Simulation summary

SrGa2O4 in P21; r²SCAN; bulk modulus: 73 GPa
SrYAgS$_{3}$ in C2/m; r²SCAN; bulk modulus: 64 GPa
HfNi$_{6}$Si$_{4}$ in P-6m2; r²SCAN; bulk modulus: 207 GPa
Ca3Tl5 in Cmcm; r²SCAN+rVV10; bulk modulus: 39 GPa
PrPtSi in I4$_{1}$md; r²SCAN; bulk modulus: 121 GPa
TlNb12Te16 in P-3; r²SCAN+rVV10; bulk modulus: 69 GPa
Ni$_{2}$GeO$_{4}$ (nickel orthogermanate) in Fd-3m; r²SCAN+U+rVV10; bulk modulus: 213 GPa; vs experiment: bulk modulus 203 GPa
YTc$_{4}$P$_{2}$ in Cmmm; r²SCAN; bulk modulus: 199 GPa